ScTiAl6 in P4/mmm
functional: AM05
formation enthalpy: -0.43 eV atom⁻¹

BaMgSi in Pnma
functional: PET-OMAD-S (machine-learned potential)
formation enthalpy: -0.37 eV atom⁻¹

HfRe3S6Te2 in P3m1
functional: DFT-LDA
remark: doubtful: it includes the strain energy of another functional's geometry
formation enthalpy: -0.53 eV atom⁻¹

Pb2Si in I-4m2
functional: hybrid DFT (HSE06)
formation enthalpy: 0.41 eV atom⁻¹